First-principles data

Within r²SCAN, Pt2TeSe (space group R3m) is found to have an energy of formation of -0.34 eV/atom. monoclinic W$_3$Fe$_2$O$_8$ (space group Cc) (element: Fe) was studied in PBEsol+U+V, where its mean U by linear response equals 7.43 eV, its mean V to the ligands by linear response equals 1.07 eV and its d share of the valence-band top by PBEsol+U+V equals 73 %. Within r2SCAN+rVV10 with independent particles and HSE06's gap, orthorhombic InKSe (space group Pmn2$_1$) (gap: HSE06, wavelength: 589, thickness: 500) is found to have a spread of the onset of absorption between polarisations of 0.54 eV, an absorption coefficient at 589 nm of 5.52 per μm, a limiting solar efficiency of a film 500 nm thick of 26.6 % and an electronic permittivity by independent particles of 6.65. the (11$\bar{2}$2) trigonal AlMo$_2$Si$_3$ surface (space group P3$_1$12) was studied in r²SCAN, where its work function equals 4.51 eV.